First-principles data

We ran PET-OMat-S (machine-learned potential) on Pd2SrAs2 in I4/mmm (+1% (001) biaxial strain) and found that its E_strained − E_unstrained is 1.290 meV per atom and its average in-plane stress (σxx + σyy)/2 (tensile > 0) is 0.996 GPa.
We ran PET-OMat-S (machine-learned potential) on Fe2Co3Ni3 in Pmmm (+1.2% uniaxial strain along [100]) and found that its E_strained − E_unstrained is 0.589 meV per atom and its uniaxial stress (tension positive) is 1.438 GPa.
When a sheet of GaSbSe3 (+2% biaxial strain in its plane) is calculated with DFT (PBE), the E_strained − E_unstrained is 7.241 meV per atom and the average in-plane stress (tensile positive) is 2.581 N/m.
When GeSiC in Imm2 (+1% (001) biaxial strain) is calculated with PET-OMat-S (machine-learned potential), the E_strained − E_unstrained is 1.630 meV per atom and the average in-plane stress (σxx + σyy)/2 (tensile > 0) is 1.846 GPa.
We ran DFT (PBEsol) on HfCdAs2O8 in I-4m2 (-0.8% (001) biaxial strain) and found that its E_strained − E_unstrained is 1.497 meV per atom and its average in-plane stress (σxx + σyy)/2 (tensile > 0) is -2.123 GPa.
When SiWO5 in Pm (biaxially strained by +1.5% in the (001) plane, cell otherwise fixed) is calculated with DFT (PBEsol), the E_strained − E_unstrained is 1.444 meV per atom and the average in-plane stress (σxx + σyy)/2 (tensile > 0) is 1.559 GPa.
We ran PET-OMAD-S (machine-learned potential) on SrC2N2S2 in C2/c (-3% biaxial strain in the (001) plane, other dimensions held) and found that its E_strained − E_unstrained is 8.174 meV per atom and its average in-plane stress (σxx + σyy)/2 (tensile > 0) is -2.462 GPa.
When pyrochlore Sn2Bi2O7 in Fd-3m (+4.5% (001) biaxial strain) is calculated with PET-OMat-S (machine-learned potential), the E_strained − E_unstrained is 44.34 meV per atom and the average in-plane stress (σxx + σyy)/2 (tensile > 0) is 10.68 GPa.
We ran PET-OMat-S (machine-learned potential) on GaLaAs in I-4m2 (biaxially strained by -3% in the (100) plane, cell otherwise fixed) and found that its E_strained − E_unstrained is 20.61 meV per atom and its average in-plane stress (σxx + σyy)/2 (tensile > 0) is -4.799 GPa.
When FePtPdNi in R3m (+2% biaxial strain in the (10-10) plane) is calculated with PET-OMat-S (machine-learned potential), the E_strained − E_unstrained is 9.553 meV per atom and the average in-plane stress (σxx + σyy)/2 (tensile > 0) is 5.447 GPa.
When TiBaO3 in Amm2 (+1.2% (100) biaxial strain) is calculated with DFT (r2SCAN), the E_strained − E_unstrained is 1.413 meV per atom and the average in-plane stress (σxx + σyy)/2 (tensile > 0) is 1.797 GPa.
We ran DFT (PBEsol) on In5P3Sb2 in Cm (biaxially strained by +3.6% in the (001) plane, cell otherwise fixed) and found that its E_strained − E_unstrained is 26.91 meV per atom and its average in-plane stress (σxx + σyy)/2 (tensile > 0) is 3.852 GPa.
We ran PET-OMAD-S (machine-learned potential) on PbZrS in P4/nmm (-4.5% (001) biaxial strain) and found that its E_strained − E_unstrained is 70.50 meV per atom and its average in-plane stress (σxx + σyy)/2 (tensile > 0) is -13.13 GPa.
We ran DFT (PBEsol) on tetragonal TiCaO3 (biaxially strained by +2.4% in the (001) plane, cell otherwise fixed) and found that its E_strained − E_unstrained is 14.42 meV per atom and its average in-plane stress (σxx + σyy)/2 (tensile > 0) is 8.567 GPa.
We ran PET-OMAD-S (machine-learned potential) on Ga3AlP4 in P-43m (+3% (001) biaxial strain) and found that its E_strained − E_unstrained is 12.92 meV per atom and its average in-plane stress (σxx + σyy)/2 (tensile > 0) is 3.311 GPa.
We ran DFT (PBE) on SiO2 in P6222 (+2.4% biaxial strain in the (0001) plane, other dimensions held) and found that its E_strained − E_unstrained is 13.28 meV per atom and its average in-plane stress (σxx + σyy)/2 (tensile > 0) is 6.457 GPa.